PdK$_{8}$I$_{6}$(100) slab (space group Fm$\bar{3}$m, no. 225) by r2SCAN+rVV10 (remark: may be polar) → surface energy per unit area 0.24 J/m2
Ga$_{2}$W$_{2}$VB$_{4}$(010) slab (space group Immm, no. 71) by DFT (r2SCAN) → surface energy per unit area 1.24 J/m2
Pt$_{2}$Mo(110) slab (space group Immm, no. 71) by DFT (r2SCAN) → surface energy per unit area 2.14 J/m2
Al$_{6}$As$_{4}$S$_{3}$(100) slab (space group Cmc2$_{1}$, no. 36) by r2SCAN+rVV10 → surface energy per unit area 0.75 J/m2